Simulation summary

Within r2SCAN+U, the (0 1 0) facet of CaLaFeO4 (calcium lanthanum iron oxide) [Cmc21] is found to have a surface energy σ of 1.0 J/m².

Within DFT (r2SCAN), the (1 0 0) facet of LiGaNbN3 (lithium gallium niobium nitride) [P21] is found to have a surface energy σ of 1.4 J/m².

Within DFT (r2SCAN), the (0 1 1) facet of CaLa2Th(BO3)4 [P-1] is found to have a surface energy σ of 0.8 J/m².

Within DFT (r2SCAN), the (1 0 2) facet of KFeS2 (potassium dithioferrate) [Pbca] (remark: may be polar) is found to have a surface energy σ of 0.5 J/m².